First-principles data

Ge dangling bond (backed by two O and one Ge) with added Cl near the interface of GeO2 on Ge(001) (model 2), 1.2 Å from interface 1 on the amorphous GeO2 side
functional: HSE06
remark: one site in one model; the site was built around H, so may be tight; a lower structure may be missing; not checked against measurements
binding energy with respect to atomic Cl (positive = exothermic binding), q = 0 → 0: 3.26 eV
binding energy relative to an isolated Cl atom with the Fermi level at the Ge valence band maximum (positive = bound): 2.64 eV
energy gained on binding a free chlorine atom when the Fermi level lies at germanium mid-gap: 2.97 eV
dissociation energy to release a free Cl atom with the Fermi level at the CBM of Ge (positive if bound): 2.97 eV

interfacial N dangling bond backed by three Ga, with Cl added, in Si3N4 on the polar faces of Al0.25Ga0.75N, interface 2 (Si3N4 on N-polar Al0.25Ga0.75N(000-1)), 1.0 Å into the Al0.25Ga0.75N
functional: HSE06
remark: one site in one model; the site was built around H, so may be tight; a lower structure may be missing; the passivant also bonds to other atoms; not checked against measurements
binding energy with respect to atomic Cl (positive = exothermic binding), q = 0 → 0: 0.36 eV
binding energy relative to an isolated Cl atom (positive if bound) with the Fermi level at the valence band maximum of Al0.25Ga0.75N: 2.52 eV
energy gain on capture of a neutral Cl atom from vacuum (Fermi level at the centre of the Al0.25Ga0.75N gap, positive if exothermic): 0.08 eV

near-interface Si dangling bond (three Si–C back bonds) in Al2O3/4H-SiC(0001) after Cl addition, 0.9 Å inside 4H-SiC from interface 1, Al2O3/4H-SiC on the (0001) Si face
functional: HISS
remark: one site in one model; the site was built around H, so may be tight; a lower structure may be missing; the passivant also bonds to other atoms; not checked against measurements
binding energy with respect to atomic Cl (positive = exothermic binding), q = 0 → 0: 4.34 eV
E_bind relative to an isolated Cl atom (Fermi energy at the 4H-SiC VBM, positive for exothermic binding): 2.37 eV
energy gain on capture of a neutral Cl atom from vacuum (Fermi level at the centre of the 4H-SiC gap, positive if exothermic): 4.21 eV
E_bind(Cl) (isolated-atom reference, exothermic positive, EF = E_CBM of 4H-SiC): 3.71 eV